First-principles data

At the r²SCAN level, tetragonal Mg4Au5Bi [P4/mmm] shows a width of hyperbolic range of 0.00 eV and a mean interband ε2 from 800 to 2500 nm of 66. At the r²SCAN level, orthorhombic La2Rh5B4 [Fmmm] shows a quadrupole coupling size (B) of 0.521 MHz and a highest NQR line (B) of 0.280 MHz. According to r2SCAN+U, triclinic Ti2V2O7 [P1] has an elastic constant (C11) of 207 GPa, an elastic constant (C12) of 88.1 GPa, an elastic constant (C13) of 94.7 GPa, an elastic constant (C22) of 189 GPa, an elastic constant (C23) of 77.6 GPa and an elastic constant (C33) of 265 GPa. According to r2SCAN + SOC, UO2F2 [R-3m] has a valence spin splitting of 0.00 meV, a valence spin splitting coefficient α of 0.00 eV Å, a conduction spin splitting of 0.00 meV and a conduction spin splitting coefficient α of 0.00 eV Å. At the r²SCAN level, Mo2IrB2 [Immm] shows a nearest neighbours (B–B) of 1.79 Å, a nearest neighbours (Ir–B) of 2.19 Å and a nearest neighbours (Mo–B) of 2.34 Å. At the r2SCAN shifted to the HSE06 gap level, trigonal K3AgPu2O9 [P-3m1] shows a theoretical onset above band gap of 0.08 eV, an onset of direct absorption at 10 per μm of 2.30 eV, a direct absorption at 589 nm of 0.67 per μm and an efficiency of an ideal solar cell 0.5 μm thick by direct absorption of 19.2 %. According to r²SCAN, rhombohedral Ni3PtGa4 [R3] has an energy of formation of -0.5 eV per atom. At the r2SCAN+U level, monoclinic SrLaFeSnO6 [Pc] shows an energy of formation of -2.7 eV per atom. According to r2SCAN+U, Gd2MnSbO7 [Imma] has a net moment of 1.0 μB per atom. At the r²SCAN level, NbRu2Cu [P4/mmm] shows a net moment of 0.2 μB per atom. According to r²SCAN, rhombohedral LiSr3PtO6 [R-3c] has a states at the Fermi level of 0.50 per eV per atom. At the r²SCAN level, Pd6PtAg [P4/mmm] shows a unscreened plasma energy of free electrons of 5.05 eV, a least unscreened plasma energy over polarisations of 4.40 eV, a lowest plasmon of 23.56 eV, a plasmonic quality −ε1/ε2 at 633 nm of 0.81, a sunlight absorbed by an opaque piece of 27 % and a daylight through a 10 nm film of 23 %. According to r²SCAN, monoclinic CoAl2Si2 [C2/m] has a permittivity at 633 nm (ε1) of 9.2 and a permittivity at 633 nm (ε2) of 27. According to r²SCAN, tetragonal Co2NiGe [I4/mmm] has a quadrupole coupling size (Ni) of 5.16 MHz, a highest NQR line (Ni) of 2.58 MHz, a field gradient Vzz (Ge) of -1.24 ×10²¹ V/m², a field gradient's asymmetry (Ge) of 0.00, a quadrupole coupling size (Ge) of 5.89 MHz and a highest NQR line (Ge) of 0.981 MHz. According to r2SCAN+rVV10, Ba3PdAs4 [Immm] has a nearest neighbours (As–As) of 2.51 Å, a nearest neighbours (Pd–As) of 2.51 Å and a nearest neighbours (Ba–As) of 3.28 Å. At the r²SCAN level, monoclinic NaPb2OsO6 [P21/c] shows an energy of formation of -1.3 eV per atom. At the r²SCAN level, LaCu2Ge2 [I4/mmm] shows an interband ε2 (0.5 eV) of 10, an interband ε2 (0.75 eV) of 19, an interband ε2 (1 eV) of 24, an interband ε2 (1.25 eV) of 23, an interband ε2 (1.5 eV) of 17 and an interband ε2 (2 eV) of 15. According to r2SCAN+rVV10, hexagonal yttrium bismuthide [P63/mmc] has a mean interband ε2 from 800 to 2500 nm of 12. According to r2SCAN+rVV10, Ba3Sr3Bi2N2 [P63/mmc] has a hole mass (in the ab plane) of 0.52 m_e and a hole mass (along c) of 0.20 m_e. According to r²SCAN, monoclinic Sc3Hf2TiN6 [C2/m] has an elastic constant (C44) of 198 GPa, an elastic constant (C55) of 180 GPa, an elastic constant (C66) of 179 GPa, an elastic constant (C15) of 4.2 GPa, an elastic constant (C25) of -3.4 GPa and an elastic constant (C35) of -2.5 GPa. At the r²SCAN level, hexagonal potassium octafluorotantalate [P63mc] shows a theoretical least direct gap with spin-orbit coupling of 4.33 eV. At the r²SCAN level, AgVTeO5 [P21/c] shows a volume of 14 Å³ per atom. At the r²SCAN level, tetragonal ScTaIr6 [P4/mmm] shows a states at the Fermi level of 0.71 per eV per atom. According to r²SCAN, trigonal Co2Ga2Sn [P-3m1] has an interband ε2 (3 eV) of 12 and an interband ε2 (5 eV) of 15.